Computed values

With r2SCAN+rVV10, we obtain for the band of the C-H stretch of CH2 bonded to C and N (the 3rd highest in wavenumber of 3 such; one mode per cell) at the reacting site after the step O-H* + SiMe3(NC4H8) → O-SiMe2(NC4H8)* + CH4 on amorphous SiO2 slab bearing 4.1 OH per square nanometer of surface (computational cell 1.5 nm² in area) (remark: one small patch, and a learned potential made the glass; the product may have lower forms) an avg. bond length (stretching bonds) of 1.099 angstrom and a bond-parallel Cartesian force constant k_∥ between the two bonded atoms of 28.0 eV/Å².